According to GGA-PBEsol, AsIn2P (space group #115) has a minimum optical phonon frequency ω_min at the Γ point (imaginary modes negative) of 59.07 cm^-1. At the r²SCAN level, Ge3Pt4Si (space group #6) (+1% biaxial strain in the (100) plane) shows a distance from platinum to the furthest atom in its first coordination sphere of 3.103 angstrom and an ε⊥ (normal to the (100) plane) of -1.041 %. According to LDA, Ca2PdAu3In2 (space group P3m1) has a DOS within ~0.2 eV of EF of 0.462 states/eV per atom. According to HSE06+D3(BJ), NbSe4Te2V2 (space group #156) (spins ferromagnetic) has a net magnetic moment μ of 0.30 μB per atom. According to GGA-PBEsol, Ag3Bi2KRb2 (space group #166) has an enthalpy of formation of -0.21 eV/atom. According to r²SCAN, Pb6SiS8 (space group F-43m) (remark: doubtful) has a me* of 0.46 m_0. At the LDA level, Hf2NiSi2 (space group #12) (-2.4% biaxial strain in the (001) plane) shows a DOS within ~0.2 eV of EF of 0.508 states/eV per atom. At the PET-OMAD-S (machine-learned potential) level, MgS3Sr2 (space group #164) shows a bulk modulus of 58 GPa. At the GGA-PBEsol level, InOSc3 (space group #221) (+1.5% uniaxial strain along [111]) shows an average volume per atom of 17.1 Å^3/atom. At the GGA-PBEsol level, CMo3N3Nb (space group #156) shows an enthalpy of formation of -0.62 eV/atom. At the GGA-PBEsol level, Mo6Nb5Ta (space group #71) (+3% biaxial strain in the (100) plane, other dimensions held) shows a DOS within ~0.4 eV of EF of 0.758 states/eV per atom, an energy relative to the unstrained structure of 42.59 meV atom⁻¹ and a mean biaxial stress (tension positive) of 13.57 GPa. At the r²SCAN-L level, ScNiNSe (space group P4/mmm) (remark: doubtful: a missing or small moment may come from starting with too little spin, or none) shows a DOS within ~0.4 eV of EF of 0.480 states/eV per atom.